DFT results

formula	symmetry	method	result
Hf7ZrO16	P1	DFT (r2SCAN)	elastic constant (C44) 114 GPa; elastic constant (C55) 113 GPa; elastic constant (C66) 139 GPa; elastic constant (C14) 0.1 GPa; elastic constant (C15) -0.1 GPa; elastic constant (C16) 1.5 GPa
Fe5IrSi2	#115	DFT (r2SCAN)	nearest neighbours (Fe–Fe) 2.42 Å; nearest neighbours (Fe–Si) 2.46 Å; nearest neighbours (Ir–Si) 2.49 Å
LiCu(SO4)(OH)	#11	hybrid DFT (HSE06)	sizes of the largest moments within atomic spheres (Cu) 0.77 μB
half-Heusler URhSb	-	DFT (r2SCAN)	formation energy -0.8 eV/atom
Sr2CoO4	#59	r2SCAN+U	electrons per atom (filled shells, Co 3d) 6.7; band centre from the Fermi level (filled shells, Co 3d) -5.43 eV; electrons per atom (filled shells, O 2p) 5.1; band centre from the Fermi level (filled shells, O 2p) -2.58 eV
Ba2PoO	#129	r2SCAN+rVV10 shifted to the HSE06 gap	theoretical onset above band gap 0.20 eV; onset of direct absorption at 10 per μm 3.32 eV; direct absorption at 589 nm 0.00 per μm; efficiency of an ideal solar cell 0.5 μm thick by direct absorption 9.6 %
ScAu2Zn2Ga2	#166	DFT (r2SCAN)	states at the Fermi level per eV per atom of its element (Sc 3d) 0.64; states at the Fermi level per eV per atom of its element (Au 5d) 0.082; states at the Fermi level per eV per atom of its element (Zn 3d) 0.005; states at the Fermi level per eV per atom of its element (Ga 4s) 0.047; states at the Fermi level per eV per atom of its element (Ga 4p) 0.23
K5HF4	#12	r2SCAN shifted to the HSE06 gap	refractive index at long wavelengths 1.44; electronic permittivity 2.07; refractive index at 589 nm 1.45; birefringence at long wavelengths 0.001; birefringence at 589 nm 0.001; Abbe number 51